hydroxylated α-Al2O3(0001), with 15.3 bridging OH per nm², band of the bend of OH bonded to two Al (the highest in wavenumber of 3 such; 6 modes per cell) at the reacting site before the step O-H* + Hf(MeCp)2Me(OMe) → O-Hf(MeCp)2(OMe)* + CH4, 1.4 nm² cell; r2SCAN+rVV10 (remark: such values missed their lab check in r2SCAN+rVV10); harmonic wavenumber of the band's lowest mode 891 cm-1; harmonic wavenumber of the band's highest mode 971 cm-1; harmonic wavenumber (as seen by a field normal to the surface) 935 cm-1; harmonic wavenumber (as seen by a field parallel to the surface) 926 cm-1
amorphous In-Ga oxide (In:Ga = 1:5), Ga atom (bonded to 5 O; to 6 O without the defect; 2.30 Å from the defect) at an O vacancy (charge 0; the missing O was bonded to 3 Ga; nearest metals Ga at 1.4 Å, Ga at 1.5 Å, Ga at 2.3 Å, Ga at 2.7 Å and Ga at 3.4 Å); LAK on r2SCAN geometries (remark: such values missed their lab check; a learned potential made the glass; includes a lasting rearrangement of the glass); quadrupole coupling C_Q of ⁷¹Ga -18.5 MHz